bare α-Al2O3(0001), reaction AlMe3 → AlMe2* + Me* (dissociative adsorption), 1.37 nm² cell / RPBE//r2SCAN+rVV10 (remark: not checked against measurements) / adsorption energy before reaction (negative if bound) -2.27 eV / reaction energy (from the separated reactants to the product, at the best site found) -2.53 eV
Si40O70 model of amorphous SiOₓ with x = 1.75, reaction Si-O + HF → Si-F + H-O of one molecule with one Si-O bond, one representative site, d(Si–O) = 1.62 Å, ∠Si–O–Si = 135°, attacked Si bound to 4 O, leaving O to 2 Si / PBE0-D3(BJ) on r2SCAN+rVV10 geometries (remark: the glass is a bond-switching model) / calculated gap of the cell at Γ (before the molecule comes) 6.75 eV / calculated gap of the cell at Γ (with the molecule beside it, before it reacts) 6.75 eV
Ge–Tl pair (neutral atoms, isolated), CM-frame energies, classical scattering off the repulsive wall of the lowest electronic state found / scalar-relativistic r2SCAN (remark: not checked against measurements) / momentum-transfer cross section (at 100 eV) 4.87 Å² / momentum-transfer cross section (at 300 eV) 3.19 Å² / momentum-transfer cross section (at 1000 eV) 1.81 Å² / momentum-transfer cross section (at 3000 eV) 0.998 Å²
interstitial H in amorphous In-Zn oxide (In:Zn = 1:2), charge +1, as a hydroxyl whose O is bonded to In at 2.10 Å, Zn at 2.11 Å, Zn at 2.43 Å, with the next O 2.46 Å from H / DFT-r2SCAN (remark: a learned potential made the glass; this method's wavenumbers just missed their lab check) / harmonic O-H stretch wavenumber 3716 cm-1 / O-H bond length 0.968 Å / Bader charge of H 0.57 e
InGaZnO4 quenched into the amorphous state at 270 K ps⁻¹, Ga atom (bonded to 4 O at 1.82 to 1.86 Å), defect-free, melt-quenched sample 5 / HSE06 on r2SCAN geometries (remark: such values missed their lab check; a learned potential made the glass) / quadrupole coupling C_Q of ⁷¹Ga 15.9 MHz
In-doped wurtzite AlN with In on 25% of cation sites, filling adjacent (0001) planes one after another, no external stress, supercell composition Al36In12N48 / DFT-HSE06 / static permittivity perpendicular to c (at fixed strain) 8.78 / static permittivity along c (at fixed strain) 9.56
gaseous YI2(OH), name: hydroxodiiodoyttrium / ωB97M-V//ωB97X-D3(BJ) (remark: not checked against measurements) / vertical ionization energy 9.45 eV / adiabatic ionization energy (the cation is rearranged) 8.72 eV / adiabatic electron affinity 1.23 eV
TiP-type hafnium phosphide in No. 194 / optB88-vdW//rev-vdW-DF2 (remark: not checked against measurements) / harmonic free energy of formation at 200 °C (from solid Hf and black phosphorus) -1.300 eV/atom / harmonic free energy of formation at 300 °C (from solid Hf and black phosphorus) -1.295 eV/atom / harmonic free energy of formation at 400 °C (from solid Hf and black phosphorus) -1.289 eV/atom
clean Ge(001)-2×1, reaction Si3H8(g) → SiH(SiH3)2* + H* (dissociative adsorption) at neighbouring atoms of two dimers in one row (bare Ge and bare Ge), 2.56 nm² cell / rev-vdW-DF2//r2SCAN+rVV10 (remark: r2SCAN+rVV10 missed its lab check on barriers) / activation barrier (from the adsorbed state) 0.60 eV / transition-state energy (relative to the separated reactants) -0.03 eV / reverse barrier 1.38 eV / overall barrier (largest rise from any state to a later one) 0.60 eV
monoclinic-phase ZrO2(-111) with no adsorbates, reaction HfCl4 → HfCl3* + Cl* (dissociative adsorption), 1.33 nm² surface cell / HSE06-D3(BJ)//r2SCAN+rVV10 (remark: not checked against measurements) / adsorption energy before reaction (negative if bound) -3.71 eV / reaction energy (from the separated reactants to the product) -3.42 eV / reaction energy (from the separated reactants to the product, at the best site found) -3.71 eV
diamond cubic silicon, (V_Si–V_Si) defect complex, μ_tot(q = -1) = 1 μB, μ_tot(q = -2) = 0 μB / DFT-HSE06 (remark: the spin is unsure; may be a broken-symmetry spin state) / mass-weighted displacement ΔQ between the charge states (-1/-2) 3.29 amu^½ Å / largest displacement of an atom between the charge states (-1/-2) 0.25 Å
α-quartz SiO2 in P3221, Y on Si's site, in its lowest form at each charge / DFT-HSE06 (remark: the supercell may bias an open shell's anisotropy; not checked against measurements) / transition level above the valence band top at a hydrostatic volume change of -1.5% (0/-1) 1.524 eV / transition level above the valence band top at a hydrostatic volume change of +1.5% (0/-1) 1.453 eV / transition level above the valence band top at -2% biaxial strain in the (001) plane (0/-1) 1.547 eV / transition level above the valence band top at +2% biaxial strain in the (001) plane (0/-1) 1.398 eV / transition level above the valence band top at -1% strain under uniaxial stress along [100] in the most favourable orientation (0/-1) 1.510 eV / transition level above the valence band top at +1% strain under uniaxial stress along [100] in the most favourable orientation (0/-1) 1.486 eV